Relaxed structures from a DFT study of ZrCp adsorbed on Al-terminated D023-ZrAl3(110)

They can include metastable forms and reference structures, such as a clean host or a free molecule. Learned potentials proposed many of the starting structures, and made any amorphous part.

A slab (Al66C5H5Zr19), relaxed in rev-vdW-DF2 with the first 48 atoms held:
95
Lattice="12.1265 0 0 -0.2084 12.1247 0 0 0 25" pbc="T T F"
Al 6.063 0 6
Al 0.993 1.01 6
Al 8.05 2.021 6
Al 2.979 3.031 6
Al 10.036 4.042 6
Al 4.966 5.052 6
Al -0.104 6.062 6
Al 6.952 7.073 6
Al 1.882 8.083 6
Al 8.938 9.094 6
Al 3.869 10.104 6
Al 10.925 11.114 6
Al 3.529 0.505 7.417
Zr 10.662 1.439 7.417
Zr 5.437 2.602 7.417
Al 0.444 3.537 7.417
Al 7.502 4.546 7.417
Zr 2.508 5.481 7.417
Zr 9.41 6.644 7.417
Al 4.416 7.579 7.417
Al 11.474 8.588 7.417
Zr 6.481 9.523 7.417
Zr 1.256 10.685 7.417
Al 8.389 11.62 7.417
Al 6.063 0 8.834
Al 0.993 1.01 8.834
Al 8.05 2.021 8.834
Al 2.979 3.031 8.834
Al 10.036 4.042 8.834
Al 4.966 5.052 8.834
Al -0.104 6.062 8.834
Al 6.952 7.073 8.834
Al 1.882 8.083 8.834
Al 8.938 9.094 8.834
Al 3.869 10.104 8.834
Al 10.925 11.114 8.834
Zr 3.451 0.581 10.25
Al 10.584 1.516 10.25
Al 5.515 2.525 10.25
Zr 0.522 3.46 10.25
Zr 7.423 4.623 10.25
Al 2.43 5.558 10.25
Al 9.488 6.567 10.25
Zr 4.495 7.502 10.25
Zr 11.396 8.665 10.25
Al 6.403 9.599 10.25
Al 1.334 10.608 10.25
Zr 8.467 11.543 10.25
Al 8.046 2.025 11.588
Al 10.031 4.045 11.588
Al -0.101 6.068 11.579
Al 1.867 8.085 11.638
Al 3.867 10.119 11.639
Al 5.849 12.121 11.579
Al 1.009 1.024 11.725
Al 2.969 3.027 11.719
Al 4.975 5.059 11.724
Al 6.945 7.062 11.725
Al 8.942 9.104 11.719
Al 10.911 11.098 11.725
Al 4.416 7.578 13.022
Zr 1.258 10.683 13.046
Zr 10.653 1.449 13.052
Zr 5.438 2.61 13.06
Zr 2.508 5.498 13.082
Zr 9.402 6.642 13.061
Zr 6.464 9.521 13.082
Al 3.489 0.534 13.399
Al 0.518 3.47 13.433
Al 7.419 4.628 13.41
Al 11.444 8.627 13.399
Al 8.457 11.547 13.432
Al 6.078 0.017 14.223
Al 8.052 2.027 14.238
Al 10.03 4.039 14.238
Al 12.005 6.048 14.224
Al 1.881 8.075 14.354
Al 3.877 10.106 14.357
Al 1.013 1.013 14.536
Al 2.993 2.986 14.548
Al 8.984 9.081 14.548
Al 10.922 11.095 14.536
Al 4.949 5.052 14.658
Al 6.951 7.09 14.662
Zr 4.371 7.617 15.796
C 3.213 8.299 17.92
H 2.284 8.861 17.872
C 4.525 8.852 17.944
H 4.771 9.911 17.934
H 2.509 6.176 17.952
C 4.713 6.556 18.039
C 3.333 6.886 17.977
C 5.456 7.774 18.017
H 5.128 5.555 18.118
H 6.537 7.864 18.094

A slab (Al66C5H5Zr19), relaxed in rev-vdW-DF2 with the first 48 atoms held:
95
Lattice="12.1265 0 0 -0.2084 12.1247 0 0 0 25" pbc="T T F"
Al 6.063 0 6
Al 0.993 1.01 6
Al 8.05 2.021 6
Al 2.979 3.031 6
Al 10.036 4.042 6
Al 4.966 5.052 6
Al -0.104 6.062 6
Al 6.952 7.073 6
Al 1.882 8.083 6
Al 8.938 9.094 6
Al 3.869 10.104 6
Al 10.925 11.114 6
Al 3.529 0.505 7.417
Zr 10.662 1.439 7.417
Zr 5.437 2.602 7.417
Al 0.444 3.537 7.417
Al 7.502 4.546 7.417
Zr 2.508 5.481 7.417
Zr 9.41 6.644 7.417
Al 4.416 7.579 7.417
Al 11.474 8.588 7.417
Zr 6.481 9.523 7.417
Zr 1.256 10.685 7.417
Al 8.389 11.62 7.417
Al 6.063 0 8.834
Al 0.993 1.01 8.834
Al 8.05 2.021 8.834
Al 2.979 3.031 8.834
Al 10.036 4.042 8.834
Al 4.966 5.052 8.834
Al -0.104 6.062 8.834
Al 6.952 7.073 8.834
Al 1.882 8.083 8.834
Al 8.938 9.094 8.834
Al 3.869 10.104 8.834
Al 10.925 11.114 8.834
Zr 3.451 0.581 10.25
Al 10.584 1.516 10.25
Al 5.515 2.525 10.25
Zr 0.522 3.46 10.25
Zr 7.423 4.623 10.25
Al 2.43 5.558 10.25
Al 9.488 6.567 10.25
Zr 4.495 7.502 10.25
Zr 11.396 8.665 10.25
Al 6.403 9.599 10.25
Al 1.334 10.608 10.25
Zr 8.467 11.543 10.25
Al 8.046 2.015 11.579
Al 10.04 4.038 11.588
Al -0.101 6.058 11.588
Al 1.887 8.086 11.579
Al 3.87 10.088 11.638
Al 5.87 12.123 11.639
Al 1 1.02 11.724
Al 2.969 3.024 11.725
Al 4.977 5.056 11.719
Al 6.936 7.059 11.725
Al 8.952 9.11 11.725
Al 10.92 11.103 11.719
Al 3.528 0.505 13.021
Zr 6.479 9.525 13.046
Zr 10.669 1.441 13.06
Zr 5.436 2.585 13.082
Zr 2.507 5.473 13.061
Zr 9.419 6.634 13.052
Zr 1.272 10.685 13.082
Al 0.526 3.456 13.41
Al 7.427 4.613 13.432
Al 4.456 7.549 13.399
Al 11.406 8.661 13.433
Al 8.42 11.581 13.399
Al 8.066 2.036 14.223
Al 10.042 4.044 14.238
Al 12.02 6.056 14.238
Al 1.868 8.066 14.224
Al 6.065 0.008 14.357
Al 3.86 10.102 14.354
Al 4.952 5.098 14.548
Al 6.932 7.07 14.536
Al 8.941 9.114 14.536
Al 10.879 11.128 14.548
Al 0.994 0.994 14.657
Al 2.996 3.031 14.662
Zr 3.568 0.459 15.795
C 4.819 0.556 17.931
H 5.888 0.75 17.92
H 4.509 10.441 17.862
C 3.993 11.396 17.911
C 2.536 0.854 18.049
C 3.787 1.537 18.016
H 1.838 10.797 17.961
C 2.588 11.585 17.981
H 1.556 1.318 18.132
H 3.93 2.612 18.088
